At the r²SCAN on r²SCAN+rVV10 geometries level, a W atom (in Cl4W; bonded to 4 Cl, and to N and Ti of the surface) of reacted WCl6 (split into Cl4W (on N and Ti) and 2 × Cl (on Ti)) on clean TiN(100) slab (0.86 nm⁻² coverage) (remark: other products may be lower) shows a Bader charge of W (ground state) of 1.47 e, a Bader charge of W (with the core hole, counting its charge) of 1.08 e and an adsorbate's gain of Bader electrons with the core hole (which overstates the charge transfer) of 1.22. According to r²SCAN on r²SCAN+rVV10 geometries, a surface W atom (bonded to 10 W, and to I of the adsorbate; level with the adsorbate-free surface's top heavy atom; one of 6 alike) beside reacted TiI4 (split into I3Ti (on W) and I (on W)) on bare (110)-oriented tungsten surface (0.88 nm⁻² coverage) (remark: other products may be lower) has a Bader charge of W (ground state) of 0.01 e and a Bader charge of W (with the core hole, counting its charge) of -0.57 e. According to r2SCAN, an extra W atom in amorphous Ta3N5 (charge +2, mean over cells' lowest sites) (remark: a learned potential made the glass; charge or spin leaves the guest in some cells) has a Bader charge of W of 2.30 e and a net spin moment of 0.0 μB. At the r2SCAN level, vacancy-mediated W diffusion in NbB₂ (P6/mmm) (substitutional on the Nb site, paired with V_Nb) shows a Bader charge of W (in the lowest state) of 1.13 e, a magnetic moment of W (in the lowest state) of 0 μB, a relaxation volume (in the lowest state) of -6.5 Å³, a shortest W-B distance (in the lowest state) of 2.39 Å and a shortest W-Nb distance (in the lowest state) of 3.07 Å.